Computed values

Task: estimate the HSE06 hybrid DFT result for trigonal B6SbP5 in P31m.
Answer: hole effective mass (harmonic mean over directions) 0.346 m₀

Task: estimate the BEEF-vdW result for LuNbO4 in F-43m (remark: doubtful).
Answer: hole effective mass (harmonic mean over directions) 2.080 m₀

Q: What does TASK give for rhombohedral SrGeTe2 in R-3m?
A: The hole effective mass (harmonic mean over directions) is 0.681 m₀.

Q: What does SOGGA give for RbNaPtF6 in P312 (remark: doubtful)?
A: The hole effective mass (harmonic mean over directions) is 8.196 m₀.

Q: What does HSE06 hybrid DFT give for trigonal lithium hexafluorobismuthate (LiBiF6) in P312 (remark: doubtful)?
A: The hole effective mass (harmonic mean over directions) is 4.266 m₀.

Task: estimate the HSE06 hybrid DFT result for tetragonal Ag2NaAsSe4 in I-4 (remark: doubtful).
Answer: hole effective mass (harmonic mean over directions) 1.231 m₀

Q: What does optPBE-vdW give for triclinic PbHfSe3 in P-1 (remark: doubtful: the gap is so narrow that the bands may be inverted)?
A: The hole effective mass (harmonic mean over directions) is 0.545 m₀.

Task: estimate the DFT (PBEsol) result for trigonal SrCa2S3 in P-3m1.
Answer: hole effective mass (harmonic mean over directions) 0.478 m₀, isotropic shear modulus μ (Hill approximation) 38.79 GPa, aggregate Young's modulus Y (VRH) 95.29 GPa, C11 106.7 GPa and C12 30.26 GPa

Q: What does DFT (PBEsol) give for orthorhombic Na2AgP in Cmcm?
A: The hole effective mass (harmonic mean over directions) is 0.472 m₀, the isotropic shear modulus μ (Hill approximation) is 18.00 GPa, the aggregate Young's modulus Y (VRH) is 46.00 GPa, the Poisson's ratio (Voigt–Reuss–Hill average) is 0.278 and the longitudinal wave velocity of the polycrystalline aggregate is 4.020 km s⁻¹.

Task: estimate the HSE12s+SOC result for monoclinic SrHfNb2O8 in C2/m (remark: doubtful).
Answer: hole effective mass (harmonic mean over directions) 1.966 m₀

Task: estimate the r2SCAN meta-GGA result for monoclinic Mg2SnGeN4 in Pc.
Answer: hole effective mass (harmonic mean over directions) 0.562 m₀, highest Γ-point phonon frequency of the simulation cell 734.9 cm^-1 and MgGeN2–MgSnN2 mixing energy (Pna21 endmembers as reference) 6.119 meV per atom

Q: What does TASK give for tetragonal MgAl2Se4 in P-42m (remark: doubtful)?
A: The hole effective mass (harmonic mean over directions) is 0.945 m₀.